Crystal; Space group; Case; Functional; Surface energy σ [J m-2]; expt.
face-centered cubic gold; -; (111) surface plane; r2SCAN meta-GGA; 0.9; Au (fcc, Fm-3m): mean surface energy = 1.4 J/m²
GaMn2Zn; No. 123; (100) surface plane; r2SCAN meta-GGA; 1.5; -
Cu3Ti; No. 59; (021) surface plane; r2SCAN meta-GGA; 1.8; -
Al10MgO16; No. 160; (11-20) surface plane; r2SCAN+rVV10; 2.2; -